First-principles data

With r2SCAN+rVV10//rev-vdW-DF2, we obtain for the reaction Cu(dmap)2* → Cu(dmap)* + dmap* on Al-terminated θ-CuAl2(001) precovered with 15.9 Al per nm² (1.83 nm² cell, dmap: 1-dimethylamino-2-propoxide) (remark: the same calculation in rev-vdW-DF2 missed its lab check on clean surfaces' barriers; an adsorbed state may be short-lived; the surface itself rearranges) an ETS − EIS, with the adsorbed reactant as initial state of 0.03 eV.
Calculations on cyclo[CH(SiCl)CHCHCHCH]* ⟶ (Cp)* + SiCl* on NbSi₂(101̄2) with Si termination with RPBE//rev-vdW-DF2 (remark: the barrier may be too low, as DFT didn't follow the whole path) yield an ETS − EIS, with the adsorbed reactant as initial state of 0.37 eV.
Calculations on the elementary step IrO₃* + * → IrO₂* + O* on Ir(211) with RPBE//rev-vdW-DF2 yield an ETS − EIS, with the adsorbed reactant as initial state of 0.29 eV.
With optB88-vdW//rev-vdW-DF2, we obtain for NH* → H* + N* on Ru(101̄5) (remark: the same calculation in rev-vdW-DF2 missed its lab check) an ETS − EIS, with the adsorbed reactant as initial state of 1.06 eV.
With optB88-vdW//rev-vdW-DF2, we obtain for the reaction Al(EtCp)Cl* → AlCl* + (EtCp)* on Al/Co-terminated CoAl(110) (remark: the same calculation in rev-vdW-DF2 missed its lab check) an ETS − EIS, with the adsorbed reactant as initial state of 0.47 eV.
Calculations on the elementary step SiHCl₂* + * → SiCl₂* + H* on W(110) with rev-vdW-DF2 (remark: this method missed its lab check; further bonds break past the saddle) yield an ETS − EIS, with the adsorbed reactant as initial state of 0.12 eV.
With RPBE//rev-vdW-DF2, we obtain for MoOBr* → MoO* + Br* on the Mo/N-terminated β-Mo₂N(001) surface (remark: the saddle has no imaginary mode on a rigid slab) an ETS − EIS, with the adsorbed reactant as initial state of 0.84 eV.
With RPBE//rev-vdW-DF2, we obtain for the reaction CH* → C* + H* on Al/Sc-terminated Al3Sc(111) precovered with 13.8 Al per nm² (A = 1.16 nm²) an ETS − EIS, with the adsorbed reactant as initial state of 1.60 eV, a reverse activation energy relative to the separately adsorbed products of 0.79 eV and a coverage-induced shift of the transition-state energy from its clean-surface value, both relative to the gas phase of -0.52 eV.
Calculations on HCOOH* → HCO* + OH* on CO-precovered Rh(111) (6.0 CO/nm²) (A = 1.01 nm²) with rev-vdW-DF2 (remark: this method missed its lab check on clean surfaces' barriers; the barrier may be too high, as the path starts above the reactants' lowest state) yield an ETS − EIS, with the adsorbed reactant as initial state of 0.78 eV and a reverse activation energy relative to the separately adsorbed products of 0.62 eV.
Calculations on the reaction CH3NH* → CH3N* + H* on Si-terminated Mo5Si3(110) with r2SCAN+rVV10//rev-vdW-DF2 (remark: the same calculation in rev-vdW-DF2 missed its lab check) yield an ETS − EIS, with the adsorbed reactant as initial state of 1.28 eV.
Calculations on the dissociation of adsorbed Al(CH₃CH(CH₂)CH₃)2F into adsorbed Al(CH₃CH(CH₂)CH₃)F and CH₃CH(CH₂)CH₃ on Al/Ni-terminated NiAl(110) with r2SCAN+rVV10//rev-vdW-DF2 (remark: the same calculation in rev-vdW-DF2 missed its lab check) yield an ETS − EIS, with the adsorbed reactant as initial state of 0.30 eV and a transition-state energy relative to the gas-phase reactant of -1.62 eV.
Calculations on the reaction MoO2Br2* → MoOBr2* + O* on Mo(110) precovered with 14.3 Zn per nm² (1.12 nm² cell) with r2SCAN+rVV10//rev-vdW-DF2 (remark: the same calculation in rev-vdW-DF2 missed its lab check on clean surfaces' barriers; DFT didn't follow the whole path) yield an ETS − EIS, with the adsorbed reactant as initial state of 1.20 eV, a transition-state energy relative to the gas-phase reactant of -0.62 eV and a coverage-induced shift of the transition-state energy from its clean-surface value, both relative to the gas phase of 5.09 eV.
With rev-vdW-DF2, we obtain for the reaction SiH3SiHSiH3* → SiH3SiH* + SiH3* on Mo/Si-terminated tetragonal MoSi2(110) (remark: this method missed its lab check; an adsorbate has partly split) an ETS − EIS, with the adsorbed reactant as initial state of 0.45 eV.
Calculations on H elimination from adsorbed cyclo[C(CH₂CH₃)(SiH₂)CHCHCHCH] to adsorbed cyclo[C(CH₂CH₃)(SiH)CHCHCHCH] plus adsorbed H on the Si-terminated CoSi₂(111) surface with rev-vdW-DF2 (remark: this method missed its lab check) yield an ETS − EIS, with the adsorbed reactant as initial state of 0.16 eV.
With RPBE//rev-vdW-DF2, we obtain for the reaction Ru(tmm)(CO)3* → Ru(CO)3* + tmm* on Ru/Si-terminated CsCl-type RuSi(110) (tmm: trimethylenemethane) (remark: the saddle is mainly another motion than the bond's breaking; the reactant is unbound in this method, so this means little) an ETS − EIS, with the adsorbed reactant as initial state of 2.22 eV.
Calculations on the elementary step CH₃CH* + * → CH₂CH* + H* on Co(0001) with r2SCAN+rVV10//rev-vdW-DF2 (remark: the same calculation in rev-vdW-DF2 missed its lab check) yield an ETS − EIS, with the adsorbed reactant as initial state of 0.37 eV.
With r2SCAN+rVV10//rev-vdW-DF2, we obtain for the reaction CH3NCH* → CH3N* + CH* on Si/Ti-terminated C54-TiSi2(131) (axes a < b < c) (remark: the same calculation in rev-vdW-DF2 missed its lab check; the surface itself rearranges) an ETS − EIS, with the adsorbed reactant as initial state of 1.18 eV.
Calculations on the reaction SiClN(CH3)2* → SiN(CH3)2* + Cl* on Si-terminated ZrSi2(021) (axes c < a < b) with rev-vdW-DF2 (remark: this method missed its lab check; the barrier may be too low, as DFT didn't follow the whole path) yield an ETS − EIS, with the adsorbed reactant as initial state of 0.18 eV.
With r2SCAN+rVV10//rev-vdW-DF2, we obtain for scission of H₂O* into OH* and H* on Si-terminated MnP-type RhSi(011) (cell axes ordered b < a < c) (remark: the same calculation in rev-vdW-DF2 missed its lab check) an ETS − EIS, with the adsorbed reactant as initial state of 0.31 eV and a transition-state energy relative to the gas-phase reactant of -0.46 eV.
With rev-vdW-DF2, we obtain for the reaction CH3CHC* → CH2CHC* + H* on Ni-terminated δ-Ni2Si(100) (axes b < a < c) (remark: this method missed its lab check) an ETS − EIS, with the adsorbed reactant as initial state of 0.94 eV.
With rev-vdW-DF2, we obtain for dissociation of adsorbed CH₃CH₂C into CH₃CHC* and H* on Si-terminated NiSi₂(111) (remark: this method missed its lab check) an ETS − EIS, with the adsorbed reactant as initial state of 0.83 eV.
Calculations on dissociation of adsorbed CH₂NH into CHNH* and H* on Al-terminated Al₃Ti(110) with optB88-vdW//rev-vdW-DF2 (remark: the same calculation in rev-vdW-DF2 missed its lab check) yield an ETS − EIS, with the adsorbed reactant as initial state of 0.68 eV and a transition-state energy relative to the gas-phase reactant of -0.96 eV.
Calculations on the reaction TiCl* → Ti* + Cl* on Al-terminated γ-TiAl(110) with r2SCAN+rVV10//rev-vdW-DF2 (remark: the same calculation in rev-vdW-DF2 missed its lab check; the energy of spin polarization is rev-vdW-DF2's; the slab's lower magnetic state isn't used) yield an ETS − EIS, with the adsorbed reactant as initial state of 1.10 eV.
Calculations on Ta(NH₂)F₅(ads) → Ta(NH)F₅(ads) + H(ads) on ε-TaN(101̄1) (N termination) with rev-vdW-DF2 (remark: this method missed its lab check; a bond is so stretched that an adsorbate may be little more than its pieces; the barrier may be far too high, as the path may not begin at the reactant's lowest pose; further bonds break past the saddle) yield an ETS − EIS, with the adsorbed reactant as initial state of 1.71 eV.
With RPBE//rev-vdW-DF2, we obtain for the elementary step SiI₂CH₃* + * → SiICH₃* + I* on Cu(111) (remark: the saddle is mainly another motion than the bond's breaking; further bonds break past the saddle; the top lies below the separated reactants or products) an ETS − EIS, with the adsorbed reactant as initial state of 0.37 eV.
With rev-vdW-DF2, we obtain for the reaction Al(CH3O)Cl2* → Al(CH3O)Cl* + Cl* on Al-terminated Al3Ta(110) (remark: this method missed its lab check; the top lies below the separated reactants or products) an ETS − EIS, with the adsorbed reactant as initial state of 0.57 eV and a transition-state energy relative to the gas-phase reactant of -2.26 eV.
Calculations on the formation of C5H5* and SiCl₃* from cyclo[CH(SiCl₃)CHCHCHCH]* on silicon-terminated TiSi(210) (axis convention b < c < a) with r2SCAN+rVV10//rev-vdW-DF2 (remark: the same calculation in rev-vdW-DF2 missed its lab check) yield an ETS − EIS, with the adsorbed reactant as initial state of 0.92 eV and a transition-state energy relative to the gas-phase reactant of -0.11 eV.
Calculations on the decomposition of adsorbed Ru(CH₂C(CH)CH₂) to an adsorbed Ru atom and adsorbed CH₂C(CH)CH₂ on the Al-terminated (100) surface of RuAl with r2SCAN+rVV10//rev-vdW-DF2 (remark: the same calculation in rev-vdW-DF2 missed its lab check) yield an ETS − EIS, with the adsorbed reactant as initial state of 0.94 eV.